Calculated properties

When Au6Ga [R-3] is calculated with PBEsol, the calculated band gap is 0.00 eV. When HfSn3S7Se [R3m] is calculated with HSE06, the calculated band gap is 1.47 eV. We ran optB88-vdW on FeTi2Ga2 [P4/mbm] and found that its calculated band gap is 0.00 eV. We ran TPSS on K2HgGeSe4 [I-42m] and found that its calculated band gap is 1.57 eV. We ran LAK on MoIr3Co2 [P-6m2] and found that its calculated band gap is 0.00 eV. We ran r²SCAN on Cd4HgS3Te2 [Cm] and found that its calculated band gap is 0.56 eV. When CuS2C2O6F6 [P-1] (-1% uniaxial strain parallel to [010]) is calculated with rev-vdW-DF2, the calculated band gap is 0.17 eV. We ran HSE06 on ScLaSe3 [P2_1/m] and found that its calculated band gap is 1.67 eV.